Calculated properties

With harmonic transition-state theory on RPBE//rev-vdW-DF2, we obtain for the reaction RuF5* → RuF4* + F* on Al-terminated RuAl(100) precovered with 4.7 C2H5 per nm² (surface cell area 1.07 nm²) (remark: the layer rearranges into a higher form than its reference, and a lower one may exist; may be too fast, as any rise to the separated fragments isn't counted) a log10(sr) at 300 °C, with sr the reactive sticking coefficient without blocking by the layer of 0.0.
With ωB97X-V, we obtain for the transition state of the gas-phase abstraction Ru(CH2CHCHCH2)(PhEt) + O → Ru(cyclo[C(CH2CH2)CHCHCHCHCH])(CH2CHCHCH2) + OH (triplet path; PhEt: ethylbenzene) an absolute value of the imaginary frequency of 1886 cm⁻¹, a bond length d_Ru–O of the additional bond between the two reacting species of 1.90 Å, a Mayer bond order of the additional Ru–O bond between the two reactants of 0.85, a sum of Hirshfeld charges on the atoms of the first reactant of 0.39 e and a fragment spin population of reactant 1 of 1.59.